Computed values

formula; system; functional; remark; result
(2×1)-reconstructed Si(001) slab with the remaining surface sites capped by Cl atoms; reaction I* + H* → HI(g) (recombinative desorption) at the two atoms of one dimer (Ge-I and Ge-H), 2.36 nm² cell; transition-state theory on HSE06-D3(BJ)//r²SCAN+rVV10; "r2SCAN+rVV10 missed its lab check on barriers; the products lie above the transition state"; "lg(k/s⁻¹) for passage through the transition state at 400 °C 0.9; lg(k/s⁻¹) for passage through the transition state at 600 °C 3.7; lg(k/s⁻¹) for passage through the transition state at 800 °C 5.6; lg(k/s⁻¹) for passage through the transition state at 1000 °C 6.8"
β-Si3N4(0001) surface with 6.0 NH2 and 6.0 NH groups per nm²; etch step (*N)2(*NH)Si(NH2) + HF(g) + H2O(g) → (*N)2(*NH)SiF + H2O(g) + NH3(g) (HF replacing NH2, with H2O as the proton's relay), 1.50 nm² cell; transition-state theory on r²SCAN+rVV10; "this method missed its lab check on barriers; a lower path may exist"; "log10(k/s⁻¹) from the adsorbed state at 25 °C -8.4; log10(k/s⁻¹) from the adsorbed state at 250 °C 1.0; log10(k/s⁻¹) from the adsorbed state at 600 °C 6.0"
hydrogen-passivated silicon (111) surface outside the reaction site; reaction Si3H8(g) → Si2H5* + SiH3* (dissociative adsorption) at two neighbouring top atoms (bare Si and bare Si), 1.15 nm² cell; transition-state theory on r²SCAN+rVV10; "this method missed its lab check on barriers; a lower path may exist"; "log10(k/s⁻¹) from the adsorbed state at 800 °C 10.2; log10(k/s⁻¹) from the adsorbed state at 1000 °C 10.6"
hydroxylated α-cristobalite SiO2(101) (single silanols, 4.9 OH/nm²); reaction O-H* + POCl3 → O-POCl2* + HCl (first ligand exchange), 1.63 nm² cell; transition-state theory on r²SCAN+rVV10; this method missed its lab check on barriers; "log10(k/s⁻¹) from the adsorbed state at 300 °C -1.7; log10(k/s⁻¹) from the adsorbed state at 400 °C 0.2"
Ge(100)-(2×1), with one H on each dimer atom; etch step (*Ge)2(*GeH)GeH + HF(g) → (*Ge)2GeHF + *GeH2 (HF breaking the Ge-Ge dimer bond), 1.28 nm² cell; transition-state theory on HSE06-D3(BJ)//r²SCAN+rVV10; r2SCAN+rVV10 missed its lab check on barriers; "log10(k/s⁻¹) for barrier crossing from the adsorbed state at 25 °C -12.3; log10(k/s⁻¹) for barrier crossing from the adsorbed state at 250 °C -1.8"
bare α-Al2O3(0001); ligand transfer O* + COF2 → O-COF* + F*, which hands F to a top Al atom (originally bonded to 3 O), 1.37 nm² cell; transition-state theory on HSE06-D3(BJ)//r²SCAN+rVV10; "not checked against measurements; a barrierless path may exist; a higher saddle may lie on the way; the saddle covers only a later part of the step"; "log10(k/s⁻¹) from the adsorbed state at 150 °C 7.6; log10(k/s⁻¹) from the adsorbed state at 250 °C 8.5; log10(k/s⁻¹) from the adsorbed state at 350 °C 9.1"